Calculated properties

AlB2-type CrB2 (space group P6/mmm), double counting: fixed, bands: r2scan, kelvin: 600
functional: r²SCAN+DMFT at 600 K with a fixed double counting, paramagnetic
calculated paramagnetic-phase band gap from dynamical mean-field theory: 0.0 eV
largest dynamically screened local magnetic moment along a single axis in the paramagnetic phase (DMFT): 1.03 Bohr magnetons
largest instantaneous local magnetic moment along one axis from DMFT: 2.14 Bohr magnetons
measured: CrB2 (P6/mmm): band gap 0 eV (a metal, no gap)

GeTe (space group R-3m)
functional: r²SCAN+rVV10
net spin moment: 0.00 μ_B/atom